{"compound": "Cd3Zn2S5", "space_group": "I-4m2", "method": "DFT-PBEsol", "remark": "without LO-TO splitting", "maximum zone-center phonon frequency (no LO-TO splitting) [cm-1]": 310}